delafossite CuTaN₂ / r2SCAN / ΔEf: -0.70 eV atom⁻¹
Mg₃AsBr₃ perovskite / r2SCAN+rVV10 / ΔEf: -1.30 eV atom⁻¹
Cs₂TlPo₆ [I4/mmm] / r2SCAN+rVV10 / ΔEf: -0.47 eV atom⁻¹
Sr₃Ir(CN)₃ [P6₃/m] / r2SCAN / ΔEf: -0.77 eV atom⁻¹
Li₃CdO [R3m] / r2SCAN / ΔEf: -1.10 eV atom⁻¹
β-Li₂TiO₃ [C2/c] / HSE06 / ΔEf: -2.75 eV atom⁻¹ [measured: formation enthalpy -1670.7 kJ/mol (298.15 K)]
KBa₂AgO₄ [P4/mmm] / r2SCAN+rVV10 / ΔEf: -1.87 eV atom⁻¹
Li8O3 [I4/mmm] / r2SCAN / ΔEf: -1.48 eV atom⁻¹